First-principles data

Q: What does r2SCAN+rVV10 give for a shorted capacitor of polar (Pca21) Hf0.5Zr0.5O2 (001) on Ti-ended TiN(111) and under Nb-ended NbN(111) (8 cation planes thick, ordered alloy, rock-salt TiN and rock-salt NbN strained to fit the film, abrupt single-domain model, polarization counted from cubic fluorite) (remark: not checked against measurements)?
A: The lower principal strain of the bottom electrode to fit the film (positive if tensile) is 1.2 %, the higher principal strain of the bottom electrode to fit the film (positive if tensile) is 1.4 %, the lower principal strain of the top electrode to fit the film (positive if tensile) is -3.0 % and the higher principal strain of the top electrode to fit the film (positive if tensile) is -2.7 %.

Q: What does r2SCAN+rVV10 give for a shorted capacitor of tetragonal (P4mm) PbTiO3 (001) on SrO-ended SrRuO3(001) and under SrO-ended SrVO3(001) (17 cation planes thick, ending in TiO2, cubic perovskite SrRuO3 and cubic perovskite SrVO3 strained to fit the film, abrupt single-domain model) (remark: not checked against measurements)?
A: The lower principal strain of the bottom electrode to fit the film (positive if tensile) is -1.0 %, the higher principal strain of the bottom electrode to fit the film (positive if tensile) is -1.0 %, the lower principal strain of the top electrode to fit the film (positive if tensile) is 1.5 % and the higher principal strain of the top electrode to fit the film (positive if tensile) is 1.5 %.